Computed values

Compound & Symmetry & Case & Theory & Remark & Result \\
\hline
Al5N2P2Sb & R3m & +2.25% uniaxial strain along [11-20] & r²SCAN & doubtful & strain energy per atom 1.419 meV atom⁻¹ \\
MgCd2S3 & P-3m1 & -1.5% biaxial strain in the (0001) plane, other dimensions held & r2SCAN+D4 & - & strain energy per atom 6.067 meV atom⁻¹; average in-plane stress (σxx + σyy)/2 (tensile > 0) -3.168 GPa \\
InGa2P2Sb & Imm2 & uniaxial strain ε = -0.75% along [010] & PBEsol & - & strain energy per atom 0.425 meV atom⁻¹; uniaxial stress σ (positive in tension) -0.746 GPa \\
TaW3 & Immm & under biaxial strain of +2% in the (001) plane, other dimensions fixed & PET-OMAD-S (machine-learned potential) & - & strain energy per atom 22.84 meV atom⁻¹; average in-plane stress (σxx + σyy)/2 (tensile > 0) 10.90 GPa \\
ordered Mg0.5Zn0.5O & P4/mmm & uniaxial strain ε = -1.5% along [110] & r²SCAN & - & strain energy per atom 1.461 meV atom⁻¹; uniaxial stress σ (positive in tension) -3.318 GPa \\
Sn2Ge3SeTe4 & R3m & -0.8% biaxial strain in the (11-20) plane & rVV10 & - & strain energy per atom 0.859 meV atom⁻¹; average in-plane stress (σxx + σyy)/2 (tensile > 0) -0.580 GPa \\
MnP-type vanadium monosulfide & - & shear strain of +0.75% between the [001] and [100] directions & PET-OMAD-S (machine-learned potential) & - & strain energy per atom 0.351 meV atom⁻¹; stress in shear 1.146 GPa \\
3R β-CuCNS & - & uniaxial strain ε = +2% along [11-20] & MACE-MPA-0 (machine-learned potential) & - & strain energy per atom 0.524 meV atom⁻¹; uniaxial stress σ (positive in tension) 0.471 GPa \\
InGaS3 & Cmc2_1 & uniaxial strain ε = -2% along [100] & r2SCAN+D3(BJ)-ATM & - & strain energy per atom 3.000 meV atom⁻¹; uniaxial stress σ (positive in tension) -2.175 GPa \\
ScIn2AlN4 & R-3m & ε_biax = +1.2% in the (0001) plane & r²SCAN & - & strain energy per atom 4.547 meV atom⁻¹; average in-plane stress (σxx + σyy)/2 (tensile > 0) 5.601 GPa \\
Sb2S2Se & R-3m & -2.25% biaxial strain in the (0001) plane, other dimensions held & PET-MAD-S 1.6+D3(BJ) (machine-learned potential) & - & strain energy per atom 8.328 meV atom⁻¹; average in-plane stress (σxx + σyy)/2 (tensile > 0) -2.515 GPa \\
8H-silicon carbide & - & ε_biax = +0.5% in the (0001) plane & Tersoff (force field) & - & strain energy per atom 0.949 meV atom⁻¹; average in-plane stress (σxx + σyy)/2 (tensile > 0) 2.986 GPa \\
α-tin selenide & Pnma & ε = +1.6% along [100], all other strain components zero & r2SCAN+rVV10 & - & strain energy per atom 1.072 meV atom⁻¹; uniaxial stress σ (positive in tension) 0.765 GPa \\
Sc2CS & R3m & +2% biaxial strain in the (0001) plane, other dimensions held & r²SCAN & - & strain energy per atom 11.94 meV atom⁻¹; average in-plane stress (σxx + σyy)/2 (tensile > 0) 6.101 GPa \\
AgBS2 & C2/c & -3% biaxial strain in the (001) plane & LDA & - & strain energy per atom 11.58 meV atom⁻¹; average in-plane stress (σxx + σyy)/2 (tensile > 0) -3.428 GPa \\
ZrNi5 & Cmmm & ε = +1.6% along [010], all other strain components zero & EAM (force field) & - & strain energy per atom 1.802 meV atom⁻¹; uniaxial stress σ (positive in tension) 2.952 GPa \\